First-principles data

crystal	symmetry	case	experiment	theory	remark	result
NiAgCu$_{6}$	P2/m	-	-	SevenNet-0 (machine-learned potential)	-	shear modulus (Hill average) 36.22 GPa; Young's modulus (Hill average) 99.73 GPa; Poisson's ratio (Hill average) 0.377; longitudinal speed of sound in a polycrystal 4.489 km/s; transverse speed of sound in a polycrystal 1.997 km/s; elastic Debye temperature 288.9 K
Nb$_{8}$Sn$_{3}$AuC$_{4}$	Imm2	external pressure of 6 GPa	-	PBEsol	-	density of states within about 0.4 eV of the Fermi level 0.486 states/eV per atom
SrMg$_{2}$PbGe	I4mm	-	-	PET-MAD-S 1.6 (machine-learned potential)	-	bulk modulus 41 GPa
Pb4MnSe2Te3	I4mm	-1.2% biaxial strain in the (001) plane	-	HSE06	not the ground state	strain normal to the (001) plane 0.220 %
body-centered tetragonal indium metal	-	+3% uniaxial strain parallel to [001]	unstrained In (I4/mmm): refractive index = 0.65 (at 420 nm, 298 K)	AM05	-	reflectance at 589 nm 88.42 %; refractive index at 589 nm 1.117; extinction coefficient at 589 nm 5.841; refractive index at 193 nm 0.124; extinction coefficient at 193 nm 1.740
RhSbSe$_{4}$	C2/m	-	-	HSE06	-	calculated smallest direct gap 0.552 eV
Li$_{2}$CrBr$_{4}$	C2/m	under biaxial strain of +1.6% in the (010) plane, other dimensions fixed	-	HSE06	-	net moment 0.00 μB per atom
Pt$_{3}$Ni$_{2}$GeSi$_{4}$	Amm2	-	-	LDA	-	calculated band gap 0.00 eV